{"compound": "orthorhombic zinc tantalate", "system": "point defect Zn_i", "method": "the study of a defect (r2SCAN, against HSE06's band edges, with one trapped carrier's self-interaction removed)", "defect's formation energy in mid-gap, under the growth that favours it [eV]": -0.91, "interstitial's formation energy in mid-gap, from its element [eV]": -0.91}
{"compound": "orthorhombic La2Sr2O5", "space_group": "Cmce", "system": "point defect N_i", "method": "the study of a defect (r2SCAN, against HSE06's band edges)", "defect's formation energy in mid-gap, under the growth that favours it [eV]": 3.71, "interstitial's formation energy in mid-gap, from its element [eV]": 2.68}
{"compound": "orthorhombic ordered Mg2.5Zn0.5N2", "space_group": "Pmmn", "system": "point defect Cu_i", "method": "the study of a defect (r2SCAN, against HSE06's band edges)", "defect's formation energy in mid-gap, under the growth that favours it [eV]": 1.29, "interstitial's formation energy in mid-gap, from its element [eV]": 0.91}
{"compound": "zinc silicate-II", "system": "point defect B_Si", "method": "the study of a defect (r2SCAN, against HSE06's band edges, with one trapped carrier's self-interaction removed)", "defect's formation energy in mid-gap, under the growth that favours it [eV]": 1.44}
{"compound": "monoclinic ordered CuInSe0.5S1.5", "space_group": "C2", "system": "vanadium substitutional on In", "method": "the study of a defect (r2SCAN, against HSE06's band edges)", "defect's formation energy in mid-gap, under the growth that favours it [eV]": 0.64, "defect's formation energy in mid-gap on its cheapest site, under the growth that favours it [eV]": 0.64}
{"compound": "rhombohedral ScYN2", "space_group": "R-3m", "system": "point defect v_Sc", "method": "the study of a defect (r2SCAN, against HSE06's band edges)", "defect's formation energy in mid-gap, under the growth that favours it [eV]": 6.27}
{"compound": "chalcopyrite ZnGeSb2", "space_group": "I-42d", "system": "point defect Li_i", "method": "the study of a defect (r2SCAN, against HSE06's band edges)", "defect's formation energy in mid-gap, under the growth that favours it [eV]": 0.57, "interstitial's formation energy in mid-gap, from its element [eV]": -0.50}
{"compound": "triclinic MoBi14O24", "space_group": "P1", "system": "point defect H_i", "method": "the study of a defect (r2SCAN, against HSE06's band edges)", "defect's formation energy in mid-gap, under the growth that favours it [eV]": 0.08}
{"compound": "Si2BAs", "space_group": "I-42d", "system": "interstitial Ni", "method": "the study of a defect (r2SCAN, against HSE06's band edges)", "defect's formation energy in mid-gap, under the growth that favours it [eV]": 2.27, "interstitial's formation energy in mid-gap, from its element [eV]": 1.21}
{"compound": "orthorhombic Sb3AsS6", "space_group": "Pmc21", "system": "point defect Sn_As", "method": "the study of a defect (r2SCAN+rVV10, against HSE06's band edges, with one trapped carrier's self-interaction removed)", "defect's formation energy in mid-gap, under the growth that favours it [eV]": 0.31}
{"compound": "cubic Be3ZnSe4", "space_group": "P-43m", "system": "point defect Si_Se", "method": "the study of a defect (r2SCAN, against HSE06's band edges, with one trapped carrier's self-interaction removed)", "defect's formation energy in mid-gap, under the growth that favours it [eV]": 2.78}
{"compound": "tetragonal ordered Ba0.25Sr0.75TiO3", "space_group": "I4mm", "system": "point defect Bi_Ti", "method": "the study of a defect (r2SCAN, against HSE06's band edges)", "defect's formation energy in mid-gap, under the growth that favours it [eV]": 1.22}
{"compound": "cubic ordered GaSb0.75As0.25", "space_group": "P-43m", "system": "point defect Cu_i", "method": "the study of a defect (r2SCAN+rVV10, against HSE06's band edges)", "defect's formation energy in mid-gap, under the growth that favours it [eV]": 1.37, "interstitial's formation energy in mid-gap, from its element [eV]": 1.37}
{"compound": "4H-SiC", "space_group": "P63mc", "system": "Tc on Si's site", "method": "the study of a defect (r2SCAN, against HSE06's band edges)", "defect's formation energy in mid-gap, under the growth that favours it [eV]": 3.89, "defect's formation energy in mid-gap on its cheapest site, under the growth that favours it [eV]": 3.87}
{"compound": "Mg4Te3S", "space_group": "Pmm2", "system": "Ge on S's site", "method": "the study of a defect (r2SCAN+rVV10, against HSE06's band edges)", "defect's formation energy in mid-gap, under the growth that favours it [eV]": 1.91, "defect's formation energy in mid-gap on its cheapest site, under the growth that favours it [eV]": 1.91}
{"compound": "monoclinic Sn2OF5", "space_group": "C2/m", "system": "point defect H_i", "method": "the study of a defect (r2SCAN, against HSE06's band edges, with one trapped carrier's self-interaction removed)", "defect's formation energy in mid-gap, under the growth that favours it [eV]": 0.53}
{"compound": "MgHgSi2P4", "space_group": "I-4", "system": "interstitial N", "method": "the study of a defect (r2SCAN, against HSE06's band edges)", "defect's formation energy in mid-gap, under the growth that favours it [eV]": 3.18, "interstitial's formation energy in mid-gap, from its element [eV]": 1.17}
{"compound": "monoclinic SiTeS", "space_group": "P21/c", "system": "point defect Co_Si", "method": "the study of a defect (r2SCAN+rVV10, against HSE06's band edges)", "defect's formation energy in mid-gap, under the growth that favours it [eV]": 2.08}
{"compound": "brookite titanium dioxide", "system": "point defect Y_Ti", "method": "the study of a defect (r2SCAN, against HSE06's band edges)", "defect's formation energy in mid-gap, under the growth that favours it [eV]": 1.57, "defect's formation energy in mid-gap on its cheapest site, under the growth that favours it [eV]": 1.57}
{"compound": "Ba3TaAs3O", "space_group": "Pnma", "system": "Ag on Ba's site", "method": "the study of a defect (r2SCAN+rVV10, against HSE06's band edges, with one trapped carrier's self-interaction removed)", "defect's formation energy in mid-gap, under the growth that favours it [eV]": 1.73}
{"compound": "hexagonal Ta7InO19", "space_group": "P-6c2", "system": "point defect Mg_i", "method": "the study of a defect (r2SCAN, against HSE06's band edges, with one trapped carrier's self-interaction removed)", "defect's formation energy in mid-gap, under the growth that favours it [eV]": -1.72, "interstitial's formation energy in mid-gap, from its element [eV]": -4.98}
{"compound": "X2-yttrium orthosilicate", "space_group": "C2/c", "system": "point defect Fe_Si", "method": "the study of a defect (r2SCAN, against HSE06's band edges)", "defect's formation energy in mid-gap, under the growth that favours it [eV]": 0.50}
{"compound": "Mg4CdTe5", "space_group": "P3m1", "system": "Cu on Cd's site", "method": "the study of a defect (r2SCAN+rVV10, against HSE06's band edges, with one trapped carrier's self-interaction removed)", "defect's formation energy in mid-gap, under the growth that favours it [eV]": 0.27}
{"compound": "triclinic zinc molybdate (ZnMoO4)", "space_group": "P-1", "system": "point defect Cu_Zn", "method": "the study of a defect (r2SCAN, against HSE06's band edges)", "defect's formation energy in mid-gap, under the growth that favours it [eV]": 0.01}